We ran r²SCAN+rVV10 on SrAu2BiSb in P21/m and found that its CIELAB lightness is 75, its a* is 1, its b* is -1 and its C* (CIELAB color) is 2.
When hexagonal CoZr6Sb2 in P-62m is calculated with DFT-r2SCAN, the CIELAB lightness is 77, the a* is -1, the b* is 6 and the C* (CIELAB color) is 7.